With r²SCAN+rVV10, we obtain for perovskite-phase BaZrO3 with 2 tantalum substituted for zirconium and 1 barium vacancy for every 8 formula units (lowest-energy configuration found, relaxed to zero stress, space group R-3m) (remark: not checked against measurements) a maximum O displacement from the ideal position of 0.12 angstrom.

With HSE06 on r²SCAN geometries, we obtain for an In atom (bonded to 6 O at 2.18 to 2.29 Å) in amorphous In-Zn oxide (In:Zn = 5:1) (defect-free, quenched sample 4) (remark: such values missed their lab check, which had only other elements; a learned potential made the glass) a C_Q (e²qQ/h) of ¹¹⁵In of -109 MHz.

Calculations on Mo migration by the interstitial mechanism in TaB2 in P6/mmm with HSE06 on r²SCAN geometries (remark: not checked against measurements; a hybrid on so coarse a k-mesh is unreliable in a metal) yield an activation energy for migration within the (001) plane of 2.83 eV.

With r²SCAN+rVV10, we obtain for the reaction Zn-O + NH3 → Zn-NH2 + H-O of one molecule with one Zn-O bond in non-crystalline InGaZnO4 (at one 2.01 Å bond picked as typical, with the attacked Zn bonded to 4 O, and the leaving O to 2 Zn and 2 In at angles of 107°, 118° and 127° to the bond, before the molecule comes) (remark: a learned potential made the glass) an atoms-in-molecules (AIM) charge on the Zn undergoing attack of 1.27 e and a Bader charge on the leaving O atom of -1.28 e.

With ωB97M-V//ωB97X-D3(BJ), we obtain for the gas-phase oxidative addition IrH(CO)3 + SiH2Cl2 → IrH(SiH2Cl)Cl(CO)3 (remark: this method missed its lab check on transition metals' reaction enthalpies) a ΔH_rxn at 298 K of -47.9 kJ mol⁻¹, a Δ_rG(100 °C, 1 bar) of 16.8 kJ mol⁻¹, a Δ_rG(200 °C, 1 bar) of 34.9 kJ mol⁻¹, a Δ_rG(300 °C, 1 bar) of 53.0 kJ mol⁻¹ and a Δ_rG(400 °C, 1 bar) of 71.0 kJ mol⁻¹.

Calculations on the transition state of the gas-phase abstraction Al(N(CH3)2)3 + O → Al(CH3NCH2)(N(CH3)2)2 + OH (along the triplet reaction coordinate) with ωB97X-D3(BJ) yield an absolute value of the imaginary frequency of 1470 cm⁻¹, a length of the additional Al-O bond between the two reactants of 1.75 angstrom, a bond order (Mayer) of the additional Al···O bonding interaction between the reactants of 1.13, a sum of Hirshfeld charges on the atoms of the first reactant of 0.39 e and a net spin population (α − β) on the first reactant moiety of 1.44.

With hybrid DFT (HSE06), we obtain for interstitial O near the interfaces of Hf0.5Zr0.5O2 over SiO2 on Si(001) (0.7 Å into the amorphous SiO2 from interface 2, the first interface of SiO2 with Hf0.5Zr0.5O2, bonded to 1 Hf + 2 Zr at charge 0, bonded to 1 Hf + 2 Si at charge -2, Fermi level at the VBM of Si, against O2 molecules) (remark: one site in one model; its depth differs with its charge; not checked against measurements) a formation energy of the -1 charge state of 1.53 eV and a formation energy of the -2 charge state of -1.28 eV.

Calculations on the etch step (*N)2(*NH)GaBr → the surface without it + GaBr(g) (GaBr leaving; once the site has reacted with 1 HBr) on bare GaN(10-10) (0.99 nm² cell) with rev-vdW-DF2//r²SCAN+rVV10 (remark: not checked against measurements; it's only for a move to another site) yield a ΔE_rxn to the adsorbed (pre-desorption) products of 3.16 eV.

With rev-vdW-DF2 + harmonic transition-state theory, we obtain for inward transport of S at the Si-terminated RhSi(011) surface (MnP structure type) (axes b < a < c, 1.3 S atoms/nm², from its most stable site on the surface to that up to 2.15 Å deep) (remark: not checked against measurements; rough, as the saddle is mainly a motion of other atoms; the saddle leads to a state with a displaced host atom) a log10 k (k in s⁻¹) at 200 °C of -28.6, a log10 k (k in s⁻¹) at 300 °C of -21.5 and a log10 k (k in s⁻¹) at 400 °C of -16.4.

Calculations on a free-standing (101) film of 6 cation layers cut from tetragonal (P42/nmc) ZrO2 (indexed on a 3.6 × 3.6 × 5.2 Å cell, with 2 H2O taken up on each face, doped with 1 La for Zr and 1 interstitial H per 45 Å² cell, dopants in the middle layers) with r²SCAN+rVV10 (remark: not checked against measurements; sensitive to the arrangement of H) yield a doping-induced change in vacuum-level offset (absolute value) of 0.59 eV.

Calculations on Ni(CH2CHCH2)Cp adsorbed on Si-terminated NiSi2(111) precovered with 7.8 Cl per nm² (supercell area of 1.15 nm²) with optB88-vdW//rev-vdW-DF2 (remark: the same calculation in rev-vdW-DF2 missed its lab check on clean surfaces; it binds differently on the clean surface) yield an adsorption energy relative to that on the clean surface (positive = destabilized) of 1.00 eV.

With ωB97M-V//ωB97X-D3(BJ), we obtain for the gas-phase dissociative electron attachment e⁻ + NbF5(NMe3) → NbF4(NMe3)⁻ + F (remark: not checked against measurements) a reaction threshold energy from thermochemistry at 0 K of 4.64 eV.

With ωB97M-V//r²SCAN+rVV10, we obtain for the ligand transfer O* + NbF5 → O-NbF4* + F*, which hands F to a top In atom (originally bonded to 5 O) on clean In2O3(111), bixbyite (D5_3) structure (1.78 nm² supercell) (remark: not checked against measurements; a halogen has also taken the site of a surface O; includes a rearrangement of the surface) a reaction energy from the separated reactants to the product of -2.22 eV.

Calculations on vacancy-mediated migration of molybdenum in Nb1 Si2 in P6_222, No. 180 (on the Nb sublattice, in a pair with one Nb vacancy) with DFT (r2SCAN) (remark: not checked against measurements; an upper bound; activation energies built on it missed their lab check) yield an energy barrier for migration parallel to [001] of 5.20 eV, an upper limit on the migration energy for diffusion in all three dimensions of 5.30 eV and an energy of the highest solute–vacancy exchange transition state above the lowest-energy solute–vacancy pair of 5.17 eV.

Calculations on brittle cleavage parallel to the (100) crystallographic plane of Cu1 Pd1 in Pm-3m, No. 221 (complementary Cu- and Pd-terminated surfaces, initial interplanar distance 1.49 Å at the cleavage plane) with DFT (r2SCAN) yield an unrelaxed separation energy at an opening displacement of 0.15 Å of 0.089 J m⁻², an unrelaxed separation energy at an opening displacement of 0.3 Å of 0.313 J m⁻², an unrelaxed separation energy at an opening displacement of 0.45 Å of 0.607 J m⁻², an unrelaxed separation energy at an opening displacement of 0.6 Å of 0.947 J m⁻², an unrelaxed separation energy at an opening displacement of 0.65 Å of 1.063 J m⁻² and an unrelaxed separation energy at an opening displacement of 0.8 Å of 1.410 J m⁻².

Calculations on (001)-oriented polar orthorhombic Hf0.5Zr0.5O2 (space group Pca2_1) between short-circuited oxygen-terminated IrO2(100) electrodes (8 cation planes thick, ordered alloy, rutile IrO2 strained to fit the film, abrupt single-domain model, polarization counted from cubic fluorite, with 1/2 O removed and 1/2 F added for each outermost cation at its top interface, polarized toward the top interface, at the interface that the polarization points away from) with r²SCAN+rVV10 (remark: not checked against measurements; an electrode reconstructed; the film became distorted at an interface; the film reconstructed here) yield a number of contacts from film Hf to electrode Ir, normalized by interface area of 6.3 per nm², a d_min(Hf_film–Ir_electrode) of 3.05 angstrom and a mean separation of film Hf and electrode Ir atoms in contact across the interface of 3.23 angstrom.